Calculated properties

[PBEsol on HSE06 geometries] wurtzite GaN [P63mc], Al on Ga's site next to Ca on Ga's site, charge +1, spin 1, about C1 symmetry, nucleus: Ga with 4 N at 1.92 to 1.96 Å, 1.96 Å from the atom with the most spin, mean of 2 alike: nuclear quadrupole coupling constant (NQCC) of gallium-69 = 13.1 MHz, spin-up minus spin-down electron count in the atom's Voronoi cell = -0.001 electrons
[HSE06] β-Ga2O3, sulfur–zinc complex (S_O–Zn_Ga), charge 0, spin 1/2, on the Ga site with 4 O at a mean 1.84 Å and the O site with 3 Ga at a mean 1.91 Å, about Cs symmetry, nucleus: Ga with 4 O at 1.83 to 1.88 Å, 3.21 Å from the atom with the most spin, mean of 2 alike (remark: this charge is never the stable one): nuclear quadrupole coupling constant (NQCC) of gallium-69 = 17.1 MHz, asymmetry parameter η = 0.23, spin-up minus spin-down electron count in the atom's Voronoi cell = 0.001 electrons, site-projected net spin of s character (PAW sphere) = -0.001 electrons, p-projected spin magnetization within the atom's PAW sphere = -0.002 electrons